Q: What does r2SCAN+rVV10 give for Ti-substituted HfO₂ (monoclinic, P21/c) with a Ti cation fraction of 6.25% (-2% biaxial strain relative to the polar phase's (111) plane, lowest-energy orientation for this phase, one Hf₃₀Ti₂O₆₄ SQS cell) (remark: the monoclinic phase is strongly distorted)?
A: The mean Born effective charge of Ti is 5.23 e, the mean Born effective charge of Hf is 5.19 e and the mean Born effective charge of O is -2.60 e.

Task: estimate the r2SCAN+rVV10 result for polar orthorhombic (Pca21) ZrO2 with Ti on 6.25% of the cation sites ((111) film at +1% biaxial strain, one quasi-random Zr30Ti2O64 cell).
Answer: mean Born effective charge of Ti 5.34 e, mean Born effective charge of Zr 5.39 e and mean Born effective charge of O -2.70 e